Simulation summary

With rev-vdW-DF2, we obtain for adsorbed F atom on C-precovered Mo(110), C precoverage 8.9 × 10¹⁴ cm⁻² (1.12 nm² of surface per periodic cell) (remark: this method missed its lab check on clean surfaces; the surface itself rearranges; the layer rearranges into a lower form than its reference; the layer has a lower arrangement that the search missed; may include a further rebuilding of the surface) an adsorption energy E_ads (negative = bound) of -5.86 eV and a shift in adsorption energy vs. the clean surface (positive if weaker) of -0.68 eV.